Computed values

## La3Y2LuO9 (P3m1), neutral Y vacancy (site 2 of 2), 45-atom cell, from the pure elements
DFT (PBEsol) results
formation energy: 12.42 eV

## In5NAsP2Sb (Pm)
DFT (r2SCAN) results
DOS within ~0.4 eV of EF: 0.079 states/eV per atom

## Magnéli phase Ti6O11 (P-1)
DFT (PBEsol) results
remark: doubtful
formation energy per atom: -3.10 eV/atom
observed: formation enthalpy -5248.1 kJ/mol, or -3.1996 eV/atom (298 K)

## AuTa8 (I4/mmm)
hybrid DFT (HSE06) results
calculated E_gap: 0.00 eV

## Sn6Mg5Ca (C2/m)
DFT (r2SCAN) results
closest atom–atom distance: 3.066 angstrom

## ZrNi2Si2 (I4/mmm), Co substituting for Si, 1 in 10
hybrid DFT (HSE06) results
DOS within ~0.4 eV of EF: 0.436 states/eV per atom

## Cu7Ni (P2/m)
DFT (PBEsol) results
DOS within ~0.4 eV of EF: 0.445 states/eV per atom

## rock-salt SnSe, Mo substitutional on Sn, 1 out of 16
r2SCAN+rVV10 results
remark: doubtful
energy of substitution: 1.81 eV